First-principles data

P_Si substitutional defect at the coincidence-site interface of tetragonal-phase MoSi2(110) and Ta-terminated WC-structured TaN(0001), area per solute 0.71 nm², supercell with 4:9 surface cells, rotation angle 0.1°, in-plane strains in TaN of 2.8% and 2.5%; r2SCAN meta-GGA (remark: not checked against measurements; an idealized interface, with no sites tried inside the TaN; the host has moments that may be an artifact; the conductor would break within itself first); free-surface segregation energy from a substitutional site in bulk MoSi2 (negative if bound) (solute on the TaN fracture surface) -1.99 eV
P substituting for Mo at the coincidence interface of tetragonal MoSi2(110) with O-terminated α-quartz SiO2(0001), area per solute 1.59 nm², supercell with 9:7 surface cells, rotation angle 19°, in-plane strains in SiO2 of 4.4% and 4%; r2SCAN meta-GGA (remark: not checked against measurements; an idealized interface, with no sites tried inside the SiO2; the partner has distorted; the conductor would break within itself first; the fracture surfaces are metastable; the bare oxygen-rich face may have a lower form); free-surface segregation energy from a substitutional site in bulk MoSi2 (negative if bound) (solute on the MoSi2 fracture surface) -7.57 eV